Calculated properties

RPBE predicts that a two-dimensional structure of zirconium(IV) selenide (keeping the PtSe2 lattice) has an electron affinity (EA) of 5.01 eV. PBE+rVV10L gives a two-dimensional structure of Bi2Te2S an electron affinity (EA) of 4.61 eV. r2SCAN gives a sheet of GaSBr an electron affinity (EA) of 4.72 eV. PBEsol predicts that a two-dimensional structure of NbOBrI (+3% in-plane biaxial strain) has an electron affinity (EA) of 4.14 eV. HSEsol predicts that a two-dimensional structure of molybdenum(IV) selenide has an electron affinity (EA) of 3.69 eV. PBEsol predicts that a sheet of In5GaTe2Se4 (-1.5% biaxial strain in its plane) (remark: doubtful) has an electron affinity (EA) of 4.25 eV. PBE predicts that a two-dimensional structure of WSeTe (remark: doubtful) has an electron affinity (EA) of 3.23 eV. PBE+D3(BJ) predicts that a two-dimensional structure of ordered In0.5Ga0.5S (uniaxially strained in-plane by +3%, normal to a shortest lattice vector, remaining dimensions unchanged) (remark: doubtful) has an electron affinity (EA) of 4.43 eV. revPBE gives a two-dimensional structure of germanium(II) sulfide (-1.2% in-plane biaxial strain) an electron affinity (EA) of 3.21 eV. PBE gives a two-dimensional structure of gallium monotelluride an electron affinity (EA) of 3.89 eV. PBE predicts that a two-dimensional structure of Sn2SiS6 has an electron affinity (EA) of 5.34 eV. LDA gives a two-dimensional structure of PbSn3O4 (uniaxial ε = +1.2% along the shortest lattice translation) (remark: doubtful) an electron affinity (EA) of 2.50 eV. WC predicts that a two-dimensional structure of Sn2NBr (uniaxially strained in-plane by +1.6%, normal to a shortest lattice vector, remaining dimensions unchanged) has an electron affinity (EA) of 4.90 eV. PBE+SOC gives a two-dimensional structure of AlNbAs2Br2 (remark: doubtful) an electron affinity (EA) of 4.89 eV. PBE predicts that a sheet of Mo2S3Te (remark: doubtful) has an electron affinity (EA) of 3.63 eV. r2SCAN predicts that a two-dimensional structure of ordered In0.75Ga0.25S (+0.5% in-plane biaxial strain) (remark: doubtful) has an electron affinity (EA) of 4.34 eV. r2SCAN gives a two-dimensional structure of HfZrP2I2 (remark: doubtful) an electron affinity (EA) of 3.58 eV. RPBE gives a two-dimensional structure of SnSiS2Se2 (remark: doubtful) an electron affinity (EA) of 5.17 eV. r2SCAN gives a sheet of InSe an electron affinity (EA) of 3.62 eV. PBE+SOC predicts that a two-dimensional structure of WMo3SSe7 (-1% in-plane biaxial strain) (remark: doubtful) has an electron affinity (EA) of 3.88 eV. PBE0@PBE gives a two-dimensional structure of W2MoS3Se3 (+2% in-plane biaxial strain) (remark: doubtful) an electron affinity (EA) of 3.38 eV. PBE gives a two-dimensional structure of Mo3SSe5 (remark: doubtful) an electron affinity (EA) of 3.82 eV. PBE predicts that a two-dimensional structure of Cu2WS2Se2 (+0.8% in-plane biaxial strain) (remark: doubtful) has an electron affinity (EA) of 4.17 eV. HSEsol predicts that a two-dimensional structure of HfSnS4 (keeping the TiSnS4 lattice) has an electron affinity (EA) of 6.04 eV. PBE+D3(BJ) predicts that a two-dimensional structure of In2PBr (+2.4% in-plane biaxial strain) has an electron affinity (EA) of 5.43 eV. PBEsol gives a two-dimensional structure of indium(II) sulfide (+3% in-plane biaxial strain) an electron affinity (EA) of 4.82 eV. PBEsol gives a two-dimensional structure of Sn3Se5S (+1% in-plane biaxial strain) (remark: doubtful) an electron affinity (EA) of 5.27 eV. r2SCAN gives a sheet of GaS (+2.4% biaxial strain in its plane) an electron affinity (EA) of 3.93 eV. PBEsol predicts that a sheet of Hf2TiS6 (+0.75% biaxial strain in its plane) has an electron affinity (EA) of 5.59 eV. HSEsol gives a two-dimensional structure of Hf3SnS8 (keeping the SnPt3S8 lattice) an electron affinity (EA) of 6.10 eV. PBE predicts that a two-dimensional structure of AuAlSe2 (remark: doubtful) has an electron affinity (EA) of 4.61 eV. PBEsol gives a two-dimensional structure of ordered InSe0.5S0.5 (-1.2% in-plane biaxial strain) (remark: doubtful) an electron affinity (EA) of 4.40 eV.